DFT results

At the DFT-LDA level, the (0 0 1) surface plane of MgIr2O6 (P42/mnm, tetragonal) (4.6 Å film) (remark: doubtful: it includes the strain energy of another functional's geometry) shows a surface energy of 3.5 J/m². According to HISS, the (1 1 0) surface plane of tantalum monoxide (Pm-3m, cubic) (6.9 Å film) (remark: doubtful: it includes the strain energy of another functional's geometry) has a surface energy of 3.2 J/m². According to r2SCAN+SOC, the (1 1 0) surface plane of MgScPtAu (F-43m, cubic) (4.6 Å film) has a surface energy of 1.2 J/m². According to r2SCAN meta-GGA, the (10-10) surface plane of ZrPtSi (P63mc, hexagonal) (14.6 Å film) has a surface energy of 2.2 J/m². At the PET-OMat-S (machine-learned potential) level, the (010) surface of Sr4Cu2Al3 (C2/m) (6.0 Å film) shows a surface energy of 0.6 J/m². According to r2SCAN+rVV10, the (0 0 1) surface plane of ScZnIn2 (Cmcm, orthorhombic) (5.0 Å film) has a surface energy of 0.9 J/m². At the PBEsol+SOC level, the (10-10) surface of ScTiNi (P-62m) (3.6 Å film) shows a surface energy of 2.0 J/m². At the HSE06 hybrid DFT level, the (0 1 0) surface plane of Nb3AsP2 (Fdd2, orthorhombic) (7.1 Å film) (remark: doubtful: it includes the strain energy of another functional's geometry) shows a surface energy of 2.2 J/m². According to r2SCAN meta-GGA, the (1 0 0) surface plane of Pd4Au7 (P-1, triclinic) (9.6 Å film) has a surface energy of 1.5 J/m². According to PET-MAD-S 1.6 (machine-learned potential), the (0001) surface of Ti8Ta6Al (R-3) (11.2 Å film) has a surface energy of 2.2 J/m². According to r2SCAN meta-GGA, the (10-10) surface plane of Hf2VC3 (P-3m1, trigonal) (10.9 Å film) has a surface energy of 3.1 J/m². According to r2SCAN meta-GGA, the (0 1 0) surface plane of MgRuGa2 (P21/c, monoclinic) (3.7 Å film) has a surface energy of 1.4 J/m². According to r2SCAN+rVV10, the (100) surface of HfNiGe (Pnma) (9.7 Å film) (remark: doubtful: it includes the strain energy of another functional's geometry) has a surface energy of 2.7 J/m². According to HSE06 hybrid DFT, the (100) surface of Fe8Al2Si (C2/m) (15.0 Å film) (remark: doubtful: it includes the strain energy of another functional's geometry) has a surface energy of 1.4 J/m². At the r2SCAN meta-GGA level, the (1 1 0) surface plane of Zr4ZnIn (C2/m, monoclinic) (7.2 Å film) shows a surface energy of 1.5 J/m². According to GGA-PBEsol, the (010) surface of Ti5Ge (Cmmm) (6.4 Å film) has a surface energy of 2.1 J/m². At the PET-OMat-S (machine-learned potential) level, the (11-20) surface plane of ordered In0.2Ga0.8P (R3m, rhombohedral) (3.9 Å film) shows a surface energy of 0.5 J/m². According to HISS, the (110) surface of Cd4S3Se (Pmn21) (10.9 Å film) (remark: doubtful: it includes the strain energy of another functional's geometry) has a surface energy of 0.4 J/m². According to GGA-PBEsol, the (0 1 0) surface plane of ordered Mg0.2Zn0.8O (Immm, orthorhombic) (4.3 Å film) has a surface energy of 0.8 J/m². According to GGA-PBEsol, the (10-10) surface plane of Fr2ThI6 (P-3m1, trigonal) (7.3 Å film) has a surface energy of 0.1 J/m². According to optPBE-vdW, the (0 1 0) surface plane of Sc3Rh (Pnma, orthorhombic) (8.4 Å film) (remark: doubtful: it includes the strain energy of another functional's geometry) has a surface energy of 1.3 J/m². According to DFT-LDA, the (11-20) surface plane of CaAg2S2 (P-3m1, trigonal) (10.3 Å film) has a surface energy of 0.8 J/m². According to r2SCAN meta-GGA, the (0 0 1) surface plane of Zr3NbN3 (Cmcm, orthorhombic) (6.9 Å film) has a surface energy of 1.7 J/m². At the GGA-PBEsol level, the (1 0 1) surface plane of ScHf4Zn5 (P4/mmm, tetragonal) (9.6 Å film) shows a surface energy of 2.0 J/m².